DFT results

Within r²SCAN, monoclinic AsS₂ (C2, #5) is found to have a refractive index for light polarized along z of 2.283, a refractive index for polarisation parallel to the b-axis of 2.723 and a refractive index for light polarized along the a axis of 3.003. Within r2SCAN with spin–orbit coupling, holes in CsMgH3 (R-3m) is found to have a maximum S²σ/τ at 300 K of 18 ×10¹⁰ W/(m K² s), a maximum S²σ/τ at 600 K of 36 ×10¹⁰ W/(m K² s) and a maximum S²σ/τ at 900 K of 44 ×10¹⁰ W/(m K² s). triclinic AlGaMgSe₃Te (P1, #1) was studied in r2SCAN and r2SCAN+rVV10 (remark: signs depend on the cell's orientation), where its Pockels tensor component r41 equals 3.28 pm/V, its Pockels tensor component r52 equals 3.20 pm/V, its Pockels tensor component r63 equals 2.76 pm/V, its Pockels tensor component r11 equals 1.14 pm/V, its Pockels tensor component r53 equals 1.06 pm/V and its Pockels tensor component r23 equals 0.81 pm/V. cubic CuPt₇ (Fm-3m, #225) was studied in PBEsol with spin–orbit coupling, where its electrical resistivity at 300 K equals 12 μΩ-cm.